Cu in Fm-3m, step along [010] on the (100) surface, unreconstructed, one layer high by RPBE on rescaled PBEsol geometries (remark: not checked against measurements; not resolved from the numerical error) → inverse-square step repulsion constant A (A/w² contribution to the step energy per length at separation w) 138 meV Å